Computed values

| Compound | Space group | Case | Functional | Remark | Quadrupole coupling eQVzz/h of ⁶⁹Ga [MHz] | Net spin on the atom (in its Voronoi cell) [electrons] |
|---|---|---|---|---|---|---|
| wurtzite gallium(III) nitride | P63mc | Mg(Ga)-Zn(Ga), charge 0, spin 1, about Cs symmetry, nucleus: Ga with 4 N at 1.91 to 1.96 Å, 3.88 Å from the atom with the most spin, mean of 2 alike | DD-PBE0 on HSE06 geometries | probably depends on the cell's size | -10.8 | -0.001 |